compound & space group & system & theory & a [Å] & lattice parameter b [Å] & cell parameter along the c axis [Å] & crystallographic density Dx [g/cm³] & average nearest-neighbor distance [Å] & shortest As nearest-neighbour distance [Å] \\
\hline
KBaFe4As4 & C2/m & +0.75% biaxial strain in the (100) plane & PBEsol & 13.48 & 3.851 & 7.656 & 6.089 & 2.509 & 2.295 \\